First-principles data

Q: What does TASK give for N-vacancy defect near the interface between Si<sub>4</sub>O<sub>5</sub>N<sub>2</sub> and Si(001) (3.4 Å into the amorphous Si4O5N2 from interface 1, at a site bonded to 3 Si) (remark: one site in one model; one charge is only metastable; the same calculation in HSE06 missed its lab check)?
A: The E<sub>t</sub> − E<sub>v</sub> (0/-1), Si is 1.06 eV.

Task: estimate the RPBE result for MeSH adsorbed on bare Co(0001) (coverage 1.19 per nm², intact) (remark: at best metastable, as a reacted form is lower in r2SCAN+rVV10).
Answer: minimum S-Co distance between adsorbate S and surface Co 2.25 Å

Q: What does r2SCAN+rVV10 give for a loss peak (mostly the Si-H stretch of SiH2 bonded to two Si) in the infrared difference spectrum (after less before, reacting groups only, field normal to the surface, 20 cm-1 line width) of the step Cl* + H* → HCl(g) (with both atoms from the first of two neighbouring top atoms that aren't dimerised (SiH-Cl and SiH-H); each site atom also has an outer H) on otherwise H-passivated Si(001)-(2×1) surface (2.4 nm² cell) (remark: not checked against measurements; this method's intensities are noisy on Si and Ge, and weak ones by twofold or more; the product may have lower forms)?
A: The per-cell reduction in infrared intensity I<sub>IR</sub>, from peak height as a single-line equivalent is 4.1 km/mol.

Task: estimate the DFT-r2SCAN result for Ge located at the Σ5 (001) twist grain boundary of bcc Mo (substituting on the most compressed Mo site, one solute atom per 0.99 nm²) (remark: this method missed its lab check).
Answer: energy of the segregated solute minus that of the solute on a substitutional site in bulk Mo -0.54 eV

Task: estimate the B3LYP-D4/C-PCM result for the first intermediate in the aqueous cleavage of the Si-O bond of Si(OH)2F-OSiH3 (a cluster model of SiO2) by HF with HCl (3 further explicit waters, etchant at 1 mol/L, its parts already together, associative path; at this point: adduct).
Answer: r(Si–O_leaving) 1.653 Å

Task: estimate the scalar-relativistic ωB97M-V result for a single gas-phase pair of neutral Cl atoms (lowest electronic state found, head-on collision, by centre-of-mass energy) (remark: not checked against measurements).
Answer: minimum interatomic separation R<sub>min</sub> in a collision at 1000 eV 0.4399 Å and minimum interatomic separation R<sub>min</sub> in a collision at 3000 eV 0.2783 Å

Task: estimate the rev-vdW-DF2 on r2SCAN+rVV10 geometries result for one triplet O2 molecule in densified amorphous SiO<sub>2</sub> network (at one cell's lowest site, centred 2.96 Å from the nearest atom of the undisturbed glass, closest contact O to O 2.88 Å) (remark: not checked against measurements; the glass is a bond-switching model; the search can miss sites where the gas takes an electron or reacts).
Answer: incorporation energy relative to the isolated gas species (negative if bound) -0.21 eV

Task: estimate the r2SCAN-D4//ωB97X-D3(BJ) result for gaseous InH3(NH3) (name: amminetrihydridoindium) (remark: not checked against measurements).
Answer: vertical ionization potential 9.34 eV, adiabatic IP (cation fragments into a weakly bound complex) 7.80 eV, adiabatic electron affinity for forming the anion as weakly bound fragments 0.12 eV and negative-ion vertical detachment energy (ion made up of loosely held fragments) 1.51 eV

Q: What does r2SCAN+rVV10 give for the reaction C2H5S* + H2 → EtSH + H* at a full inhibitor layer of ethanethiol (bound by EtSH → C2H5S* + ½ H2; 6.1 per nm²) on bare Cu(111) (1.48 nm² cell)?
A: The QTAIM charge of the reacting S atom at the transition state is -0.35 e.

Q: What does ωB97X-D3(BJ) give for the gas-phase reaction MoOF4 + B(OH)(OSiH3)2 → Mo(OB(OSiH3)2)(OH)F4 (second reactant: a molecular model of boron's hydroxyl; surface modeled: silica)?
A: The Δ<sub>r</sub>S(298 K, 1 bar) is -177.6 J/(mol K) and the zero-point energy correction to the reaction enthalpy is 1.8 kJ mol⁻¹.

Q: What does rev-vdW-DF2 give for C substituting for S in free-standing monolayer GaS (remark: such values missed their lab check)?
A: The charge-state transition level (0/-1) referenced to the VBM is 1.47 eV, the charge-state transition level (0/-1) under the CBM is 0.96 eV, the (0/-1) charge transition level relative to the vacuum level is -4.98 eV, the charge-state transition level (-1/-2) referenced to the VBM is 3.01 eV, the charge-state transition level (-1/-2) under the CBM is -0.58 eV and the (-1/-2) charge transition level relative to the vacuum level is -3.44 eV.

Q: What does r2SCAN ΔSCF on r2SCAN+rVV10 geometries give for a Ga atom (in CH3Ga; bonded to C, and to 3 Rh of the surface) of reacted GaMe3 (split into CH3Ga (on Rh) and 2 × CH3 (on Rh)) on adsorbate-free Rh(111) (coverage 1.01 per nm²) (remark: its lab check passed, but had no case like this; its calibration, in a metal, may not carry over; other products may be lower)?
A: The Ga 2p3/2 XPS peak position on a Fermi-referenced binding-energy scale calibrated with one measured line is 1116.10 eV.

Task: estimate the HSE06 on r2SCAN geometries result for an O atom (bonded to 1 Ga and 3 Zn; 3.55 Å from the defect) at an O vacancy (charge +2; the missing O was bonded to 1 In and 3 Zn; nearest metals Zn at 2.2 Å, In at 2.4 Å, Zn at 2.8 Å, Ga at 3.0 Å and Zn at 3.0 Å) in amorphous indium gallium zinc oxide with an atomic ratio of In:Ga:Zn = 1:3:6 (remark: such values missed their lab check; a learned potential made the glass).
Answer: ¹⁷O quadrupole coupling C_Q (eQV_zz/h) 2.24 MHz

Task: estimate the HSE06+rVV10 on r2SCAN+rVV10 geometries result for one Ti atom on free-standing monolayer 1T-HfS2 with one S vacancy in the upper face (remark: the same calculation in r2SCAN+rVV10 missed its lab check; a site away from the opening is lower).
Answer: E<sub>bind</sub> at the most favourable binding site, free-atom reference, positive when bound 4.29 eV and ΔE at the most stable site, relative to an adatom on the defect-free sheet -0.49 eV

Task: estimate the DFT-r2SCAN result for an In atom (bonded to 5 O; to 4 O without the defect; 2.79 Å from the defect) at interstitial H (charge -1; as a hydroxyl; nearest metals Ga at 2.5 Å, Zn at 2.6 Å, Ga at 2.6 Å, In at 2.8 Å and Ga at 3.0 Å) in amorphous InGaZnO4 (cooled at 270 K/ps) (remark: not checked against measurements; a learned potential made the glass; metals trap two of the electrons, and in HSE06 such forms are almost never as stable as charge +1; includes a lasting rearrangement of the glass; without the cell's charged background, about 0.2 eV higher per unit of positive charge; with the core hole its sign may differ).
Answer: In 1s binding energy shift without final-state effects, relative to the In average in the defect-free film -0.17 eV and ΔE<sub>B</sub>(In 1s, initial state) with respect to the same site in the defect-free cell 0.09 eV

Task: estimate the PBEsol on HSE06 geometries result for Si on Hf's site in monoclinic HfO2 [P21/c] (charge -1, spin 1/2, about C1 symmetry).
Answer: spin population summed over all Hf atoms 0.07 electrons, spin population summed over all O atoms 0.37 electrons and spin population summed over all Si atoms 0.56 electrons